formula; space group; method; result
TaCoRuGa; #216; r2SCAN with spin–orbit coupling; mL(Ru) with spins along the a direction 0.004 μB
Fe2Ni5Pt5; C2/m; r2SCAN with spin–orbit coupling; "orbital moment μL of Fe for spins parallel to [1 0 −0.40] 0.067 μB; Fe orbital moment for magnetization along the b axis 0.077 μB"
RbPbMnCl5; C2/c; r2SCAN with spin–orbit coupling; "orbital moment μL of Mn for spins parallel to [1 0 0.13] 0.005 μB; Mn orbital moment for magnetization along the b axis 0.005 μB"
GdYCu2O2Te2; #99; r2SCAN with spin–orbit coupling; "orbital magnetic moment of gadolinium with spins along c 0.021 μB; mL(Gd) with spins along the a direction 0.019 μB"
ZrMnPd14; #123; r2SCAN with spin–orbit coupling; "orbital magnetic moment of zirconium with spins along c 0.000 μB; orbital magnetic moment of manganese with spins along c 0.014 μB; orbital magnetic moment of zirconium with spins along [110] 0.002 μB; orbital magnetic moment of manganese with spins along [110] 0.016 μB"
HfCo2Ir; P4/mmm; r2SCAN with spin–orbit coupling; orbital magnetic moment of cobalt with spins along c 0.054 μB
NaGdMo2O8; #82; r2SCAN with spin–orbit coupling; "orbital magnetic moment of gadolinium with spins along c 0.014 μB; mL(Gd) with spins along the a direction 0.014 μB"
MnCuAs; #62; r2SCAN with spin–orbit coupling; "Mn orbital moment for magnetization along the b axis 0.011 μB; mL(Mn) with spins along the a direction 0.013 μB"
Hf2CoIr; #123; r2SCAN with spin–orbit coupling; "orbital magnetic moment of hafnium with spins along c -0.021 μB; orbital magnetic moment of iridium with spins along c 0.032 μB; mL(Hf) with spins along the a direction -0.004 μB; mL(Ir) with spins along the a direction 0.024 μB"
NiRh2Ir3; C2/c; r2SCAN with spin–orbit coupling; "Ni orbital moment for magnetization along the b axis 0.047 μB; Rh orbital moment for magnetization along the b axis 0.020 μB; orbital moment μL of Ni for spins parallel to [−0.21 0 1] 0.026 μB; orbital moment μL of Rh for spins parallel to [−0.21 0 1] 0.024 μB"
FePd12Sb3; P4/mmm; r2SCAN with spin–orbit coupling; "orbital magnetic moment of iron with spins along c 0.045 μB; mL(Fe) with spins along the a direction 0.074 μB"
HfMoMn4; F-43m; r2SCAN with spin–orbit coupling; "Mn orbital moment for magnetization along the b axis 0.002 μB; orbital magnetic moment of manganese with spins along c -0.002 μB"
Hf2Co2Pt; P4/mbm; r2SCAN with spin–orbit coupling; orbital magnetic moment of hafnium with spins along c -0.011 μB
CoRu4Ga5; #123; r2SCAN with spin–orbit coupling; mL(Co) with spins along the a direction 0.048 μB
CrRu4Ga3; #139; r2SCAN with spin–orbit coupling; "orbital magnetic moment of ruthenium with spins along c 0.030 μB; mL(Ru) with spins along the a direction 0.036 μB"
FePd4Cu3; #123; r2SCAN with spin–orbit coupling; "orbital magnetic moment of iron with spins along c 0.059 μB; orbital magnetic moment of palladium with spins along c 0.019 μB; mL(Fe) with spins along the a direction 0.053 μB; mL(Pd) with spins along the a direction 0.018 μB"
Pd5Pt3; #166; r2SCAN with spin–orbit coupling; "orbital magnetic moment of platinum with spins along c 0.109 μB; mL(Pt) with spins along the a direction 0.151 μB"
Ca2FeSbO6; #87; r2SCAN with spin–orbit coupling; "orbital magnetic moment of iron with spins along c 0.014 μB; mL(Fe) with spins along the a direction 0.014 μB"
Y2Co3Si; #166; r2SCAN with spin–orbit coupling; "orbital magnetic moment of yttrium with spins along c -0.008 μB; orbital magnetic moment of silicon with spins along c -0.003 μB; mL(Y) with spins along the a direction -0.013 μB; mL(Si) with spins along the a direction -0.002 μB"
MnAg4Au4; #139; r2SCAN with spin–orbit coupling; "orbital magnetic moment of manganese with spins along c 0.005 μB; orbital magnetic moment of manganese with spins along [110] 0.007 μB"
Mn2FeRu; P4mm; r2SCAN with spin–orbit coupling; "orbital magnetic moment of iron with spins along c 0.052 μB; orbital magnetic moment of ruthenium with spins along c 0.037 μB; Fe orbital moment for magnetization along the b axis 0.060 μB; Ru orbital moment for magnetization along the b axis 0.032 μB"
Ni4RuPt3; #12; r2SCAN with spin–orbit coupling; "orbital moment μL of Ru for spins parallel to [1 0 0.72] 0.092 μB; Ru orbital moment for magnetization along the b axis 0.071 μB"
MnTiN2; #62; r2SCAN with spin–orbit coupling; "orbital magnetic moment of manganese with spins along c -0.003 μB; mL(Mn) with spins along the a direction -0.004 μB"
Na2MnSe3; #12; r2SCAN with spin–orbit coupling; orbital moment μL of Mn for spins parallel to [0.69 0 1] 0.029 μB